DFT results

CuPtZr4(110) surface [P4/mmm, no. 123], 4.6 Å thick film
functional: optB88-vdW
workfunction: 4.04 eV

Cu2HfSi2(100) surface [I4/mmm, no. 139], 3.7 Å thick film
functional: r²SCAN+SOC
workfunction: 4.40 eV

C49 zirconium disilicide(100) surface, 3.7 Å thick film
functional: DFT (PBEsol)
remark: doubtful
workfunction: 4.38 eV
experiment: ZrSi2 (Cmcm): work function 3.8 eV (298 K)

La3Pd [Pnma], (100) surface, 10.8 Å film
functional: rev-vdW-DF2
workfunction: 3.10 eV

C3CrMoW(11-20) surface [P3m1, no. 156], 7.1 Å thick film
functional: HSEsol
workfunction: 4.45 eV

Ge6Ta2Ti, thin (001)-oriented layer, approximately 14 Å in thickness, {0001}-oriented with respect to the parent hexagonal axes
functional: HSE06 hybrid DFT
workfunction: 4.28 eV

Nb2NiS4Se2 [C2/m, no. 12], two-dimensional structure, number of layers: 2
functional: HSE03
workfunction: 5.54 eV

Co6Fe5Ga(001) surface [Immm, no. 71], 17.9 Å thick film
functional: DFT (PBEsol)
workfunction: 5.07 eV

AuLa5(110) surface [P4/mmm, no. 123], 7.9 Å thick film
functional: DFT (PBEsol)
workfunction: 3.02 eV

MnNiSe2(10-10) surface [P-3m1, no. 164], 9.4 Å thick film
functional: r²SCAN+rVV10
workfunction: 5.39 eV

YZn2Sn2 [Cmcm], (001) surface, 4.3 Å film
functional: DFT-LDA
workfunction: 4.25 eV

tungsten diarsenide (WAs2) [C2/m, no. 12], (010) facet, 6.6 Å thick film
functional: DFT-LDA
workfunction: 4.82 eV

nickel selenide (NiSe) [P-3m1, no. 164], two-dimensional structure, number of layers: 4
functional: r2SCAN meta-GGA
workfunction: 4.81 eV

CN2NbTi2(100) surface [I4mm, no. 107], 6.1 Å thick film
functional: DFT (PBEsol)
workfunction: 3.53 eV

AgBrCl, neutral Br vacancy in a sheet, 36-atom cell
functional: r²SCAN+SOC
workfunction: 6.78 eV

Cu2Ge2Np(100) surface [I4/mmm, no. 139], 8.0 Å thick film
functional: EV93
workfunction: 3.53 eV

niobium ditelluride (NbTe2) [P6_3/mmc, no. 194], two-dimensional structure, layer number N = 1
functional: r2SCAN meta-GGA
workfunction: 4.71 eV

Au2TiZn2(001) surface [Cmcm, no. 63], 4.3 Å thick film
functional: BEEF-vdW
workfunction: 4.55 eV

Ba5Ca [P-62m], (10-10) surface, 12.8 Å film
functional: HSE12s
remark: doubtful: the cells may differ in a second way, such as a distortion that only some of them made, so their differences needn't come from the stated change
workfunction: 2.31 eV

PtSrZn(10-10) surface [P-62m, no. 189], 6.3 Å thick film
functional: r²SCAN+SOC
workfunction: 2.47 eV

CaTi2N3 [Immm], (010) surface, 10.3 Å film
functional: DFT-LDA
workfunction: 2.97 eV

S5Sc6Si(010) surface [C2/m, no. 12], 11.0 Å thick film
functional: DFT (PBEsol)
workfunction: 3.09 eV

Pt2SnBi, (001) film, about 15 Å thick ({10-10} on the underlying hexagonal axes)
functional: DFT (PBEsol)
workfunction: 4.22 eV

MgHf5Ir6 [Immm], (001) surface, 6.5 Å film
functional: DFT (PBEsol)
workfunction: 4.49 eV

GeNbTa(001) surface [Pnma, no. 62], 16.9 Å thick film
functional: rev-vdW-DF2
workfunction: 4.49 eV

Te3TiZr(010) surface [P2_1/m, no. 11], 3.8 Å thick film
functional: DFT (PBEsol)
workfunction: 4.60 eV

CoMn(100) surface [Pmma, no. 51], 5.8 Å thick film
functional: r2SCAN meta-GGA
remark: doubtful
workfunction: 4.56 eV

Mg5Y(10-10) surface [R32, no. 155], 4.8 Å thick film
functional: HSE06 hybrid DFT
workfunction: 3.57 eV

Ni2Pt(010) surface [C2/m, no. 12], 7.3 Å thick film
functional: r2SCAN meta-GGA
workfunction: 5.10 eV

BaCu2Al, (10-10) film, about 7 Å thick (on the ordered crystal's own axes), with Co for the outermost Cu
functional: HSE06 hybrid DFT
workfunction: 2.86 eV

Hf5N4 [I4/m], (100) surface, 3.5 Å film
functional: HSE06 hybrid DFT
remark: doubtful
workfunction: 2.59 eV

MoS6SnW, neutral Sn-on-S antisite defect (SnS) (next to 2 Mo and 1 W) in a sheet, periodic cell with 27 atoms
functional: HSE06 hybrid DFT
remark: doubtful
workfunction: 5.27 eV